Computed values

An In atom (with a share of the trapped electrons; neighbours O at 2.08, 2.11 and 2.12 Å; nearest metal In at 2.76 Å; 3.77 Å from the defect) at interstitial H (charge -1; as a hydroxyl; nearest metals Zn at 2.4 Å, Zn at 2.4 Å, Ga at 3.1 Å, In at 3.4 Å and Ga at 3.4 Å) in amorphous In-Ga-Zn oxide (In:Ga:Zn = 1:1:4) was studied in HSE06 on r²SCAN geometries (remark: such values missed their lab check, which had only other elements; a learned potential made the glass; metals trap two of the electrons, and in HSE06 such forms are almost never as stable as charge +1), where its QCC C_Q for In-115 equals -215 MHz and its quadrupolar asymmetry parameter η_Q equals 0.70.

An O atom (bonded to 2 Ga and 1 Zn; 2.67 Å from the defect) at an O vacancy holding one H (charge +1; as H on metal; the missing O was bonded to 2 Ga and 1 Zn; nearest metals Ga at 1.8 Å, Ga at 1.9 Å, Zn at 2.6 Å, Zn at 3.0 Å and Zn at 3.2 Å) in InGaZnO4 (amorphous, low density, 5.24 g/cm³) was studied in r2SCAN (remark: such values missed their lab check; a learned potential made the glass; the sign means little, as η is near 1), where its NQCC C_Q for ¹⁷O equals 5.08 MHz and its quadrupolar asymmetry parameter η_Q equals 0.91.

An O atom (bonded to H and C, and to Si of the surface) of intact adsorbed EtOH on clean Si(100)-p(2×2) with buckled dimers (coverage 0.85 per nm²) was studied in HSE06 ΔSCF on r²SCAN+rVV10 geometries, where its binding energy E_b of the oxygen 1s level with respect to the vacuum level of the surface without adsorbates (calibrated to one measured line) equals 539.87 eV.

Within transition-state theory on HSE06-D3(BJ)//r²SCAN+rVV10, the reaction Ru(EtCp)* + H2 → RuH* + EtCpH on hydroxylated monoclinic ZrO2(-111), with 4.5 bridging OH per nm², carrying the product of O-H* + Ru(EtCp)2 → O-Ru(EtCp)* + EtCpH (1.33 nm² cell, gas at 10 Pa) (remark: not checked against measurements; a lower path may exist; the precursor's own reaction is doubtful; the product can fall back, so it assumes a further step that takes 1 s) is found to have a log10 of net reaction events per site per second at 150 °C, disregarding competing reactions of -12.5, a log10 of net reaction events per site per second at 250 °C, disregarding competing reactions of -10.5, a log10 of net reaction events per site per second at 350 °C, disregarding competing reactions of -10.5 and a log10 of net reaction events per site per second at 450 °C, disregarding competing reactions of -10.3.

Substitutional rhenium on the silicon site (Re_Si) in alpha-quartz SiO2 in P3221, No. 154 (in its lowest form at each charge) was studied in DD-r²SCAN (remark: the supercell may bias an open shell's anisotropy; not checked against measurements), where its algebraically smallest eigenvalue of P_ij, the elastic dipole tensor, in the 0 charge state (positive if the crystal expands) equals 0.0 eV, its middle principal value of the elastic dipole tensor P_ij at q = 0 (positive = expands the crystal) equals 2.7 eV and its largest principal value of the elastic dipole tensor in charge state 0 (positive for lattice expansion) equals 7.1 eV.

Within transition-state theory on HSE06-D3(BJ)//r²SCAN+rVV10, the reaction MoF6 → MoF5* + F* at a full inhibitor layer of acetic acid (bound by AcOH + NH2* → C2H3O2* + NH3; 4.3 per nm²) on amorphous Si3N4 surface with 4.3 NH2 nm⁻² and 4.3 NH nm⁻² (1.16 nm² cell, gas at 10 Pa) (remark: not checked against measurements; from a constrained structure, not a true saddle; its edge-sharing tetrahedra may be unusually reactive; its electronic state is in doubt; one patch of a glass that a learned potential made; the slab has a lower form; with estimated vibrations) is found to have an E_a(from adsorbed state, 400 °C) in the Arrhenius rate law of 0.30 eV, a base-10 logarithm of the unimolecular rate constant from the adsorbed state in s⁻¹ at 400 °C of 8.8 and a log10(r_fwd / s⁻¹) per site at 400 °C, reverse reaction neglected of -1.1.

Within rev-vdW-DF2, the reaction Ru(PhEt)(chd)* + O* → Ru(cyclo[C(CHCH3)CHCHCHCHCH])(chd)* + OH* on Ru(0001) (PhEt: ethylbenzene, chd: 1,3-cyclohexadiene) is found to have a d(C–H) at the transition state for the bond being cleaved of 1.44 angstrom, a forming H-O bond distance at the TS of 1.35 angstrom, a modulus of the imaginary harmonic frequency of the transition structure on a rigid slab of 1486 1/cm, a q_Bader(ads) at the TS of -0.84 e and a ZPE correction to the forward barrier of -0.16 eV.

Within rev-vdW-DF2, EtCpH/Ni(111) (EtCpH: 1-ethylcyclopentadiene) is found to have a closest C(ads)–Ni(surf) contact of 2.00 angstrom and a d_max(C-C) within the adsorbate of 1.53 angstrom.

Within PBEsol, polar orthorhombic (Pca21) HfO2 with Si on 3.12% of the cation sites and uncompensated vacancies on 3.12% of the O sites (stress-free, one quasi-random Hf31SiO62 cell, uniform polarization reversal through the tetragonal structure) (remark: not checked against measurements; the tetragonal structure is distorted) is found to have an energy barrier to polarisation reversal, ΔE_b of 64.3 meV per formula unit, a reaction energy of polarization switching, E_final − E_initial, without dopant rearrangement of 16.4 meV per formula unit and a spontaneous polarisation along c, taken as half the switched charge of 51.8 μC/cm².

Substitutional niobium on the gallium site (Nb_Ga) in CuAu-I ordered In0.5Ga0.5As in P-4m2, No. 115 (net spin 1 μB at charge +1 and 2 μB at charge 0) was studied in DD-r²SCAN (remark: such barriers missed their lab check, and real ones can be far lower), where its classical thermal barrier for electron capture from the 1D configuration-coordinate model, starting charge state +1 equals 0.05 eV, its electron capture barrier from Marcus theory (initial charge state +1) equals 0.04 eV, its ΔE_b for hole capture, q = 0 (classical, from potential energy curves along the configuration coordinate) equals 0.17 eV and its Marcus barrier for hole capture in charge state 0 equals 0.17 eV.

Within rev-vdW-DF2, the band of the antisymmetric C-H stretch of CH3 bonded to Si (6 modes per cell) at the reacting site after the step O-H* + SiMe3(NMe2) → O-SiMe3* + HNMe2 on 4H-SiC(0001) with one Si–OH bond at every outermost Si atom (1.0 nm² cell) (remark: an idealized termination; the product may have lower forms) is found to have an intensity-weighted mean harmonic frequency of 3015 1/cm.

Within r²SCAN+rVV10, the reaction N-H* + SiH2Cl2 → N-SiH2Cl* + HCl (first ligand exchange) on AlN(10-10), with one NH2 on each top Al and one H on each top N (0.93 nm² cell) is found to have a d_Si-N (new bond, final state) of 1.99 angstrom.

Within HISS, substitutional phosphorus on the nitrogen site (P_N) in GaN (gallium nitride) (net spin 1 μB at charge +1 and 0 μB at charge 0) is found to have a mass-weighted lattice relaxation ΔQ between the +1 and 0 charge states of 1.41 amu^½ Å and a maximum atomic displacement between charge states +1 and 0 of 0.10 angstrom.

AsH3/fluorinated α-Al2O3(0001) (15.3 bridging F nm⁻²) (coverage 0.73 per nm², intact) was studied in r²SCAN+rVV10, where its net QTAIM charge of the adsorbate equals 0.02 e and its adsorbate-induced shift of the vacuum level equals 0.00 eV.

the gas-phase reaction Mo(OtBu)4 → Mo(OH)(OtBu)3 + Me2C=CH2 was studied in transition-state theory on ωB97M(2)//ωB97M-V (remark: not checked against measurements; the functionals disagree widely; a ground state's spin is unsure; the program warned about an electronic state; the products need a change of spin), where its decadic logarithm of k∞ in s⁻¹ at a temperature of 200 °C equals -11.7, its decadic logarithm of k∞ in s⁻¹ at a temperature of 300 °C equals -7.2 and its decadic logarithm of k∞ in s⁻¹ at a temperature of 400 °C equals -4.1.

Within rev-vdW-DF2, EtNH2 adsorbed on bare Rh(111) (coverage 1.01 per nm², intact) (remark: the same calculation in r2SCAN+rVV10 missed its lab check) is found to have an adsorption energy (negative if bound) of -1.40 eV.